{"compound": "KV2S2O", "space_group": "P4/mmm, #123", "method": "MACE-MPA-0 (machine-learned potential)", "bulk modulus [GPa]": 47}
{"compound": "SrHfSb2O8", "space_group": "P-3m1, #164", "method": "GGA-PBEsol", "remark": "doubtful", "hole mass (harmonic mean over directions) [m_e]": 3.444}
{"compound": "PbZn5Se6", "space_group": "P3m1, #156", "system": "lattice parameters set to PbZn5S6 values", "method": "r2SCAN+D3(BJ)", "hole mass (harmonic mean over directions) [m_e]": 0.486}
{"compound": "Al2B5N4As3", "space_group": "Imm2, #44", "method": "r²SCAN", "formation energy [eV per atom]": -0.25}
{"compound": "C6H6BIO2", "space_group": "P-1, #2", "system": "pressure: 0.5 GPa", "method": "HSE06+D3", "calculated smallest direct gap [eV]": 4.364}
{"compound": "Ti2CoAl5", "space_group": "P4/mmm, #123", "method": "GGA-PBEsol", "magnetic moment [μB per atom]": 0.11}
{"compound": "Co3Ni", "space_group": "Pm-3m, #221", "system": "pressure: 8 GPa", "method": "optB86b-vdW+SOC", "magnetic moment [μB per atom]": 1.34}
{"compound": "Hf2SnS4Se2", "space_group": "P3m1, #156", "method": "TASK", "electron effective mass [electron masses]": 0.51}
{"compound": "RbPbRhF6", "space_group": "F-43m, #216", "method": "DFT-LDA", "volume [Å³ per atom]": 13.7}
{"compound": "IrRhGe4", "space_group": "P4/mmm, #123", "method": "PET-OMAD-S (machine-learned potential)", "volume [Å³ per atom]": 16.9}
{"compound": "Rb2NbBr6", "space_group": "Fm-3m, #225", "method": "rSCAN", "volume [Å³ per atom]": 33.0}
{"compound": "VMoB2", "space_group": "Cm", "method": "GGA-PBEsol", "formation energy [eV per atom]": -0.73}